r2SCAN predicts that SiGe₃O₈ [P2, No. 3] has a mean distance from Ge to its 6 nearest neighbours of 1.888 Å and a mean distance from Si to its 6 nearest neighbours of 1.800 Å.

r2SCAN+rVV10 gives SnCa₂GeCl₈ [P1̄, No. 2] a mean distance from Ge to its 6 nearest neighbours of 2.695 Å.

r2SCAN+rVV10 gives Zr2GeS5Te [Cm] a mean distance from Ge to its 6 nearest neighbours of 2.686 Å and a mean distance from Zr to its 6 nearest neighbours of 2.643 Å.

r2SCAN gives Ti₃GeO₈ [C222, No. 21] a mean distance from Ge to its 6 nearest neighbours of 1.895 Å.

r2SCAN gives SnZn₂Ge₂O₈ [C2/m, No. 12] a mean distance from Ge to its 6 nearest neighbours of 1.916 Å and a mean distance from Sn to its 6 nearest neighbours of 2.054 Å.